Calculated properties

Calculations on Zr2GeC MAX phase with MACE-MPA-0 (machine-learned potential) yield an elastic constant C44 of 95.93 GPa, a Poisson's ratio (Hill average) of 0.263, a longitudinal speed of sound in a polycrystal of 6.293 km/s, a transverse speed of sound in a polycrystal of 3.568 km/s and an elastic Debye temperature of 464.1 K.
With HISS, we obtain for YMnFeGe2 (No. 119) (ε_biax = +1.5% in the (001) plane, all other strains zero) a calculated band gap of 0.00 eV.
With SevenNet-l3i5 (machine-learned potential), we obtain for VFe5Al4 (No. 123) a volume of 11.8 Å³ per atom.
With r2SCAN, we obtain for Pd2Ni2GeTa (No. 99) a volume of 14.4 Å³ per atom.
Calculations on ScAg5As (No. 123) with HSE06 yield a density of states within about 0.2 eV of the Fermi level of 0.358 states/eV per atom, a shear modulus (Hill average) of 19.76 GPa, a Young's modulus (Hill average) of 54.65 GPa, an elastic constant C11 of 105.4 GPa, an elastic constant C12 of 54.32 GPa and an elastic constant C13 of 70.84 GPa.
Calculations on Bi2AsSeCl (No. 119) with PET-OMat-S (machine-learned potential) yield a volume of 28.5 Å³ per atom.
Calculations on C10H4Br2N4S4 (No. 14) (at p = 3 GPa) with LDA yield a hole mass (harmonic mean over directions) of 1.028 m_e.
Calculations on Mg2Hg2SeTe3 (No. 156) with PBEsol yield a volume of 32.5 Å³ per atom.
Calculations on SrNiBr6 (No. 148) with HSE06 yield a density of 4.345 g/cm³, a mean distance to the nearest neighbour of 2.476 Å, a lattice constant a of 6.675 Å, a lattice constant c of 18.59 Å and a mean distance from the Br site to its first shell of neighbours of 2.380 Å.
Calculations on MnAl2TiO6 (No. 146) with SevenNet-l3i5 (machine-learned potential) (remark: not the ground state) yield a volume of 9.8 Å³ per atom.
With SevenNet-0 (machine-learned potential), we obtain for Ag7Bi3 (No. 12) a formation energy of 0.06 eV per atom.
Calculations on Sc3MoCo4 (P4/mmm) with SevenNet-0 (machine-learned potential) yield a lowest optical phonon at the zone centre (negative if imaginary) of 50.52 cm⁻¹.